compound	functional	remark	result
[1-210](50-52) STGB of hcp Ru	r2SCAN	this method missed its lab check	grain boundary energy 1.684 J/m²
the (30-31)[1-210] symmetric tilt grain boundary in hcp Hf	r2SCAN	this method missed its lab check	grain boundary energy 0.785 J/m²; excess volume per area 0.18 Å
the Σ27 (115)[1-10] symmetric tilt grain boundary in bcc Ta	PBEsol	the same calculation in r2SCAN missed its lab check; may depend on the cell's size	grain boundary energy 1.557 J/m²